Ta2WC3 in C2/m, #12, +1% biaxial strain parallel to (001), zero out-of-plane strain by DFT-PBEsol → average nearest-neighbor distance 2.208 Å, minimum first-shell coordination distance d_min of C 2.201 Å, longest center-to-vertex distance in the C coordination polyhedron 2.245 Å
ZrVC2 in R-3m by DFT-PBEsol → DOS within ~0.2 eV of EF 0.435 states/eV per atom, average Fermi velocity 4.067 10⁵ m/s, isotropically averaged Drude plasma energy 4.492 eV, bare in-plane plasma frequency ωp,ab 4.160 eV, c-axis Drude plasma frequency 5.091 eV, orientationally averaged ρλ figure of merit 11.29 10⁻¹⁶ Ω m²